Calculated properties

DFT-r2SCAN predicts that ordered Cd₀.₇₅Mg₀.₂₅S₀.₂₅Se₀.₇₅ in P3m1 has a direction-averaged hole mass m_h (harmonic mean) of 0.369 m₀, a Hill shear modulus of 15.91 GPa, a Hill-averaged Young's modulus of 43.41 GPa, a stiffness matrix element C11 of 75.07 GPa and a stiffness matrix element C12 of 44.42 GPa.

DFT-r2SCAN predicts that Hf3ZrO8 in R-3m (at 5 GPa) has a direction-averaged hole mass m_h (harmonic mean) of 0.710 m₀.

r²SCAN+D3(BJ) predicts that N (elemental nitrogen) in P1̄ (remark: doubtful) has a direction-averaged hole mass m_h (harmonic mean) of 5.231 m₀.

DFT-PBEsol predicts that ordered Mg₀.₅Cd₀.₅S in P3m1 has a direction-averaged hole mass m_h (harmonic mean) of 0.508 m₀.

MS1 predicts that Gd₂CN₂O₂ in P3̄m1 (biaxially strained by +1.5% in the (0001) plane, cell otherwise fixed) has a direction-averaged hole mass m_h (harmonic mean) of 2.675 m₀ and a highest spin moment of any atom of 6.823 μ_B.

r²SCAN+D3(BJ) predicts that Al5P2AsSb2 in Imm2 has a direction-averaged hole mass m_h (harmonic mean) of 0.271 m₀.

TASK gives SrIn2O4 in I4/mmm a direction-averaged hole mass m_h (harmonic mean) of 1.758 m₀.

DFT-r2SCAN predicts that ordered InP₀.₄As₀.₆ in I4̄m2 has a direction-averaged hole mass m_h (harmonic mean) of 0.084 m₀.

TASK predicts that Pb₂CdS₂Se in Imm2 (under +1.5% shear between [001] and [100]) has a direction-averaged hole mass m_h (harmonic mean) of 0.305 m₀.

DFT-PBEsol gives Hf₂N₂Se in P6₃/mmc (-0.8% (0001) biaxial strain) a direction-averaged hole mass m_h (harmonic mean) of 0.388 m₀, an elastic strain energy of 2.355 meV atom⁻¹ and a mean in-plane stress (negative in compression) of -3.021 GPa.

r²SCAN+D3(BJ) predicts that C₁₁H₈BrN₃O in P1̄ (remark: doubtful) has a direction-averaged hole mass m_h (harmonic mean) of 2.495 m₀.

TASK predicts that GeSe₂ (germanium(IV) selenide) in I4̄2d (biaxially strained by +2.4% in the (001) plane, cell otherwise fixed) has a direction-averaged hole mass m_h (harmonic mean) of 0.709 m₀.

SCAN+rVV10 predicts that Ga2AlPSe3 in Cm has a direction-averaged hole mass m_h (harmonic mean) of 0.848 m₀.

DFT-r2SCAN gives SrO₆Br₂ in C2/c (in the unit cell of BaO₆Br₂) a direction-averaged hole mass m_h (harmonic mean) of 4.033 m₀, a Hill shear modulus of 11.64 GPa, a Hill-averaged Young's modulus of 28.09 GPa, a polycrystalline Poisson's ratio ν (Hill average) of 0.207 and a longitudinal sound velocity v_l (polycrystalline) of 3.005 km/s.

DFT-PBEsol gives Cu₂NbVO₆ in R3 (remark: doubtful) a direction-averaged hole mass m_h (harmonic mean) of 2.770 m₀.

HSE06+D3(BJ) predicts that XeC₂O₄F₂ in C2/m (at 1.5 GPa) (remark: doubtful) has a direction-averaged hole mass m_h (harmonic mean) of 3.490 m₀.